{"formula": "tetragonal Tl4PbTe3", "sg": "I4/mcm, no. 140", "xc": "r²SCAN+rVV10", "E_form [eV/atom]": -0.39}
{"formula": "orthorhombic Th2P3S", "sg": "Pmma, no. 51", "xc": "optB86b-vdW", "E_form [eV/atom]": -1.45}
{"formula": "Cs2SrVO4", "sg": "P21/m", "xc": "r²SCAN+U", "E_form [eV/atom]": -2.43}
{"formula": "orthorhombic (NO)(BF4) (nitrosonium tetrafluoroborate)", "sg": "P212121, no. 19", "xc": "HSE06+D3", "E_form [eV/atom]": -2.00}
{"formula": "tetragonal Ta6Nb4O7", "sg": "P4/mmm, no. 123", "xc": "r2SCAN", "E_form [eV/atom]": -1.77}
{"formula": "trigonal WB2S4", "sg": "P-3m1, no. 164", "xc": "r²SCAN+rVV10", "E_form [eV/atom]": -0.66}
{"formula": "monoclinic PtPSCl", "sg": "Pc, no. 7", "xc": "r2SCAN", "E_form [eV/atom]": -0.74}
{"formula": "triclinic V3SbO10", "sg": "P1, no. 1", "xc": "r²SCAN+rVV10", "E_form [eV/atom]": -2.24}